Calculated properties

We ran optB88-vdW on lithium on the gallium site ($\mathrm{Li_{Ga}}$) in Ti$_{6}$Ga$_{2}$As (titanium gallium arsenide) (P-62m) (25% Li-doped) and found that its DOS near E$_{F}$ (about ±0.4 eV) is 1.077 states/eV per atom. We ran PET-OMat-S (machine-learned potential) on TaMo$_{7}$ intermetallic (R-3m) and found that its elastic stiffness c44 is 119.4 GPa, its Voigt-Reuss-Hill Poisson ratio ν$_{VRH}$ is 0.311, its longitudinal wave velocity of the polycrystalline aggregate is 5.888 km/s, its aggregate shear-wave velocity V$_{S}$ is 3.084 km/s and its Debye temperature from elastic constants is 407.2 K. We ran DD-RSH-CAM on Sr$_{3}$TaNbO$_{8}$ (strontium tantalum niobium oxide) (R3m) and found that its onset energy of strong light absorption (abs. coeff. 10/μm) is 8.047 eV, its reflectance (589 nm) is 8.158 %, its refractive index n (λ = 589 nm) is 1.800, its extinction coefficient at 589 nm is 0.000, its refractive index n (λ = 193 nm) is 2.060 and its extinction coefficient at 193 nm is 0.000. When the BiTeS (001) surface (C2/m) (film thickness 22.5 Å) is calculated with BLYP, the valence band maximum below the vacuum level is 4.17 eV.